At the r2SCAN level, Hf3OsSi3 in Cmcm shows a mean energy of a set of vacancies of 2.30 eV. At the r2SCAN level, ordered Hf1.5Zr0.5Si in Cmmm shows a mean energy of a set of vacancies of 3.51 eV. At the r2SCAN level, rhombohedral Al8Mn5 shows a mean energy of a set of vacancies of 0.56 eV. According to r2SCAN, Al3Ru4Ta in Im-3m has a mean energy of a set of vacancies of 2.69 eV. According to r2SCAN, LaOsReSi2 in I-4m2 has a mean energy of a set of vacancies of 2.31 eV. At the r2SCAN level, ReSc2Si2 in C2/m shows a mean energy of a set of vacancies of 2.04 eV. According to r2SCAN, ZrNbFe3Rh in R3m has a mean energy of a set of vacancies of 2.43 eV. At the r2SCAN level, GeTh in P63/mmc shows a mean energy of a set of vacancies of 2.26 eV. According to r2SCAN, La4LiZn3 in I4/mmm has a mean energy of a set of vacancies of 0.84 eV. At the r2SCAN level, GeMn3Ti2 in P63/mmc shows a mean energy of a set of vacancies of 1.92 eV. According to r2SCAN, SiTi2 in P-62m has a mean energy of a set of vacancies of 2.20 eV. According to r2SCAN, Ge3Sc2Zr in Pnma has a mean energy of a set of vacancies of 1.72 eV. At the r2SCAN level, RuTc2TiV2 in Cmmm shows a mean energy of a set of vacancies of 3.02 eV. According to r2SCAN, OsV4 in I4/m has a mean energy of a set of vacancies of 3.45 eV. At the r2SCAN level, Al3MnSc2 in R-3m shows a mean energy of a set of vacancies of 2.01 eV. At the r2SCAN level, NiZr3 in Pnma shows a mean energy of a set of vacancies of 1.37 eV. At the r2SCAN level, Al3Be4Ca2Cu3 in Cmmm shows a mean energy of a set of vacancies of 1.36 eV. At the r2SCAN level, Hf4ScSi4Ta in P4/mnc shows a mean energy of a set of vacancies of 2.94 eV. According to r2SCAN, Ta2FeAl3 in R-3m has a mean energy of a set of vacancies of 2.49 eV. According to r2SCAN, Ca2IrSi3 in P6/mmm has a mean energy of a set of vacancies of 1.64 eV. At the r2SCAN level, Ca2Rh3Si in R-3m shows a mean energy of a set of vacancies of 1.47 eV. At the r2SCAN level, Ca5Mg4Si4 in I4/m shows a mean energy of a set of vacancies of 1.23 eV. According to r2SCAN, C15 LaRh2 in Fd-3m has a mean energy of a set of vacancies of 1.47 eV. At the r2SCAN level, CoTc2TiV2 in P42/mmc shows a mean energy of a set of vacancies of 2.22 eV.